GaN, Mg–Mn complex (Mg_{Ga}–Mn_{Ga}), charge -1, spin 2, about Cs symmetry, nucleus: Ga with 4 N at 1.95 to 1.96 Å, 3.17 Å from the atom with the most spin, mean of 2 alike; r²SCAN on HSE06 geometries (remark: the isotropic part lacks core polarization; in a test radical the isotropic part was over 25% off the all-electron value); isotropic ⁶⁹Ga hyperfine coupling a: 11.1 MHz; axial ⁶⁹Ga hyperfine coupling b (A∥ = a + 2b): 0.64 MHz